HSE06 hybrid DFT gives Ca2Au3 (P-3m1) a volume of 25.8 Å³ per atom.

HISS predicts that Pb3ZrTi2O9 (P4mm, no. 99) has a volume of 13.3 Å³ per atom.

GAM predicts that Ag4Pd4Ge (I4/mmm, no. 139) has a volume of 17.1 Å³ per atom.

HSE06 hybrid DFT gives LiSb3O4Cl2 (Amm2, no. 38) (+2% equibiaxial strain in (100)) a volume of 17.1 Å³ per atom.